Computed values

We ran DFT-PBEsol on CdSnZn2Te4 in Ama2 and found that its density is 5.514 g/cm³, its mean distance to the nearest neighbour is 2.704 Å, its lattice constant a is 9.235 Å, its lattice constant b is 8.966 Å and its lattice constant c is 12.69 Å.
When SrCa2Pd9 in R-3m is calculated with DFT-PBEsol, the density is 8.580 g/cm³, the mean distance to the nearest neighbour is 2.766 Å, the lattice constant a is 5.352 Å, the lattice constant c is 26.35 Å and the mean distance from the Pd site to its first shell of neighbours is 2.689 Å.